Pd6BP in R-3 | r2SCAN | dNN(Pd–B) 2.09 angstrom | dNN(Pd–P) 2.28 angstrom